DFT (r2SCAN) run on Sr3PbHf2O9 (space group P-3m1) (remark: doubtful) finished: direction-averaged hole mass mh (harmonic mean) = 1.233 m_e
GLLB-SC run on CHCl3 (space group P63), at 8 GPa (remark: doubtful) finished: direction-averaged hole mass mh (harmonic mean) = 2.689 m_e
optB88-vdW run on BiO2 (space group C2/c) finished: direction-averaged hole mass mh (harmonic mean) = 2.017 m_e
rVV10 run on CaB2S4 (space group I4/m) (remark: doubtful) finished: direction-averaged hole mass mh (harmonic mean) = 1.013 m_e